DFT results

According to r²SCAN+rVV10, a free-standing (-111) slab of monoclinic (P21/c) HfO2 with 6 cation layers (with 2 H2O taken up on each face, doped with 1 La for Hf and 1 interstitial H per 44 Å² cell, dopants in the middle layers) (remark: not checked against measurements; sensitive to the arrangement of H) has a magnitude of the change on doping in the vacuum-level step of 0.66 eV.